Q: What does r2SCAN+rVV10 give for Bi30MoSbSe40S8 [P1] (remark: the magnetic order is undecided)?
A: The net spin moment is 0.04 μ_B/atom.

Q: What does r2SCAN give for Ti8N7 [P-1]?
A: The net spin moment is 0.00 μ_B/atom.

Task: estimate the B3LYP result for BeCd7Si8As12P4 [P1].
Answer: net spin moment 0.00 μ_B/atom

Task: estimate the r2SCAN+rVV10 result for Ti2Nb4Hg4Al2C3 [R-3m].
Answer: net spin moment 0.00 μ_B/atom

Task: estimate the r2SCAN result for Ti3WC4 [Pm-3m].
Answer: net spin moment 0.00 μ_B/atom

Q: What does r2SCAN+rVV10 give for Sr3PtSe2 [Cmcm]?
A: The net spin moment is 0.00 μ_B/atom.

Task: estimate the r2SCAN+rVV10 result for SrCrF4 [I4/mcm] (remark: the magnetic order is undecided).
Answer: net spin moment 0.67 μ_B/atom

Q: What does r2SCAN give for HoCuO2 [R-3m] (remark: 4f moments left out)?
A: The net spin moment is 0.00 μ_B/atom.

Task: estimate the r2SCAN result for Ac3V2N6 [I4/mmm].
Answer: net spin moment 0.00 μ_B/atom

Q: What does r2SCAN give for Ba2CrS4 [P21/m]?
A: The net spin moment is 0.29 μ_B/atom.

Q: What does r2SCAN give for CuAu5 [Imm2]?
A: The net spin moment is 0.00 μ_B/atom.

Task: estimate the r2SCAN+rVV10 result for RbPb2BiSe4 [R-3m].
Answer: net spin moment 0.00 μ_B/atom

Task: estimate the r2SCAN+rVV10 result for ordered Hg0.5Zn0.5Te [P-4m2].
Answer: net spin moment 0.00 μ_B/atom

Task: estimate the r2SCAN+rVV10 result for HgAsP [R3m].
Answer: net spin moment 0.00 μ_B/atom

Task: estimate the r2SCAN result for RaCa2La9Cu6N12 [Amm2].
Answer: net spin moment 0.00 μ_B/atom

Q: What does HSE06 give for NaTl2NbO4 [Pmn21]?
A: The net spin moment is 0.00 μ_B/atom.

Q: What does r2SCAN give for Ti3VC3N [Pmmm]?
A: The net spin moment is 0.00 μ_B/atom.

Task: estimate the r2SCAN+D4 result for V2O5 [I4/m].
Answer: net spin moment 0.00 μ_B/atom

Task: estimate the HSE06 result for Sr11HgZn24O36 [P2/m].
Answer: net spin moment 0.00 μ_B/atom

Task: estimate the r2SCAN result for WSiO5 [P4/n].
Answer: net spin moment 0.00 μ_B/atom

Q: What does r2SCAN give for tetragonal tungsten bronze K3W5O15?
A: The net spin moment is 0.02 μ_B/atom.

Q: What does r2SCAN give for CuAuO2 [R-3m] (remark: the magnetic order is undecided)?
A: The net spin moment is 0.00 μ_B/atom.

Task: estimate the r2SCAN+rVV10 result for CsCuSiS3 [C2/m].
Answer: net spin moment 0.00 μ_B/atom

Q: What does r2SCAN give for HgMnTe3O12 [P2]?
A: The net spin moment is 0.00 μ_B/atom.

Q: What does r2SCAN give for Fe5Si2B [I4/mcm]?
A: The net spin moment is 0.00 μ_B/atom.

Task: estimate the r2SCAN+rVV10 result for Cs4TaV2PN8 [I-42d].
Answer: net spin moment 0.00 μ_B/atom

Task: estimate the r2SCAN result for sodalite-type Sr4Al6O12Te.
Answer: net spin moment 0.00 μ_B/atom

Q: What does HSE06 give for Mn2TiO5 [P-1]?
A: The net spin moment is 0.00 μ_B/atom.

Q: What does r2SCAN give for Ni2CuZn2Bi [P4/nmm]?
A: The net spin moment is 0.00 μ_B/atom.

Task: estimate the r2SCAN result for Cu2HgSnSe2S2 [C2].
Answer: net spin moment 0.00 μ_B/atom

Task: estimate the r2SCAN result for Y2CoSi [P63/mmc] (remark: the magnetic order is undecided).
Answer: net spin moment 0.04 μ_B/atom

Task: estimate the r2SCAN result for Sc2ZrTaReOs3 [Pmm2].
Answer: net spin moment 0.00 μ_B/atom